[LAK on r²SCAN geometries] a-InGaZnO₄ at a low density of 4.75 g/cm³, O atom (bonded to 1 In, 1 Ga and 1 Zn; 3.17 Å from the defect) at an O vacancy holding two H (charge +2; as one H on metal and a hydroxyl; the missing O was bonded to 2 In and 1 Ga; nearest metals Ga at 1.7 Å, In at 2.0 Å, In at 2.4 Å, Ga at 3.3 Å and Zn at 3.8 Å) (remark: such values missed their lab check; a learned potential made the glass): oxygen-17 quadrupolar coupling C_Q = 4.68 MHz